Calculated properties

r2SCAN gives tetragonal C2 Sc3 Ti1 (space group P-4m2, #115) an atomic volume of 16.5 Å3/atom.
r2SCAN gives monoclinic Cd2 Cl6 Ru1 (space group C2/m, #12) a ΔEf of -1.11 eV atom⁻¹.
HSE06 gives ZnBe4Te5 (space group Cmc21) a calculated minimum direct energy gap of 3.16 eV and a calculated band gap with SOC of 2.45 eV.
learned potential, on a structure that it relaxed and DFT didn't gives the (001) surface of ZrTaCN (space group P4/mmm) (slab: large) an E_ads(H) from an ML potential on its own relaxed geometry without DFT relaxation of -0.10 eV, an E_ads(S) from an ML potential on its own relaxed geometry without DFT relaxation of -1.35 eV and an E_ads(H) − E_ads(S) from an MLIP (MLIP-relaxed structure, no DFT relaxation) of 1.25 eV.
r2SCAN gives rhombohedral sodium antimonate (space group R-3c, #167) a ΔEf of -1.73 eV atom⁻¹.
r2SCAN gives orthorhombic Ba1 Pt5 U4 (space group Cmcm, #63) a crystal density of 14.06 g cm⁻³, a formation energy with respect to competing phases of 22 meV/atom, a cohesion energy of 6.06 eV atom⁻¹ and an electronic DOS g(EF) of 1.12 per eV per atom.
Measurements on SiC (phase not stated) find a hole mass of 1 m_e (mean value). r2SCAN gives monoclinic silicon carbide (space group P21, #4) an energy separation to the next conduction band at the CBM of 0.55 eV, a minimum splitting between the top two valence bands near the VBM of 0.10 eV, a smallest principal effective mass of holes of 0.35 m_e, a largest principal effective mass of holes of 2.81 m_e, an abs(Ev↑ − Ev↓) of 0.00 eV and a separation ΔE between the top valence band and the next lower band at the hole band edge of 0.18 eV.
HSE06, as a correction to r2SCAN+rVV10 gives a (100)-oriented monoclinic O12 S1 W3 surface (space group P21/c, #14) an ionisation potential at the HSE06 level of 10.55 eV and an EA (HSE06, most stable surface) of 8.07 eV.
r2SCAN predicts that tetragonal Co1 Ga1 La1 (space group P4/nmm, #129) has a crystal density of 6.84 g cm⁻³, a formation energy with respect to competing phases of 48 meV/atom, a cohesion energy of 4.24 eV atom⁻¹ and an electronic DOS g(EF) of 0.67 per eV per atom.
r2SCAN predicts that BaGeC (space group R-3m) has a calculated bandgap of 0.00 eV.
r2SCAN predicts that HfZr3Se2 (space group P4mm) has a surface energy weighted by Wulff facet area fractions of 0.58 J m⁻², an area fraction of the dominant facet family in the Wulff shape of 70 %, a flatness of the Wulff construction of 4.36, an elongation of the equilibrium crystal habit of 1, a sphericity (Wulff construction) of 0.63 and a formation energy of a 5-nanometer particle of -0.827 eV atom⁻¹.
r2SCAN+rVV10 predicts that a (011)-oriented triclinic Br18 Cs6 Pb5 Tl1 surface (space group P-1, #2) has a surface energy σ of 0.23 J m⁻².